Compound & System & Functional & Computed direct band gap [eV] & experiment \\
\hline
γ-Mg2GeO4 & +2.25% biaxial strain in the (001) plane, other dimensions held & HSE06@PBE & 4.765 & Mg2GeO4 (spinel, Fd-3m): optical gap = 5.1 eV (film, spectroscopic ellipsometry) \\